Computed values

r2SCAN meta-GGA predicts that Mg2PCl [#26] has a formation energy from the elements of -1.1 eV atom⁻¹.
r²SCAN+rVV10 predicts that LuCl3 [#12] has a lowest optical phonon frequency ω_opt(Γ) of 50 cm⁻¹ and a top of the phonon spectrum at Γ with the LO–TO correction applied of 281 cm⁻¹.